Computed values

compound, symmetry, theory, remark, net magnetic moment [μB/atom]
NaReSiO6, R-3, r²SCAN, -, 0.00
YScZrO5, P1, r²SCAN, -, 0.00
LaSc3O6, P63/mmc, r²SCAN, -, 0.00
LaSbTe3, R3m, r2SCAN+rVV10, -, 0.00
CuB2O4, C2/c, r2SCAN+U, -, 0.00
KAlH4, Pnma, r²SCAN, -, 0.00
ordered Ta2.5Nb0.5C2, C2/m, r²SCAN, -, 0.00
Mg2ZrCr, C2/m, r²SCAN, -, 0.56
Fe2Rh3Si, P4/nmm, r²SCAN, -, 1.39
Sc2MoO5, P6_3/mmc, r²SCAN, the magnetic order is undecided, 0.12
HfTi2O6, P2/c, r²SCAN, -, 0.00
Fe2TaSn, Fm-3m, r²SCAN, -, 0.00
CuInAlTe4, P2_1/m, r2SCAN+rVV10, -, 0.00
AlVBO4, P4_122, r2SCAN+U, -, 0.00
Ca5CAs2, P2_1/c, r2SCAN+rVV10, -, 0.00
Cs2AgAu, I41/amd, r²SCAN, -, 0.00